Formula	Symmetry	Theory	net spin moment [μB/atom]
Pu3Ru2Ag	P4/mmm	DFT (PBE)	1.45
LiPd2F5	I41/amd, No. 141	DFT (r2SCAN)	0.00
Ag2MgFe2S5	Cmc21	DFT (r2SCAN)	0.00
Ti2Cu5In	P4/mmm, No. 123	DFT (r2SCAN)	0.24
PaPtGe	P63/mmc, No. 194	DFT (r2SCAN)	0.00
NaLuS2	R-3m, No. 166	DFT (PBE)	0.00
CoCr2Se4	Fd-3m, No. 227	DFT (r2SCAN)	0.43
NbVF6	R-3, No. 148	r²SCAN+U	0.38
CaCuN	P42/mmc	DFT (PBE)	0.00
LiAcSiS4	Ama2, No. 40	HSEsol	0.00
PbFCl-type ZrOS	-	DFT (PBE)	0.00
orthorhombic MnCoSi	Pnma	DFT (r2SCAN)	1.32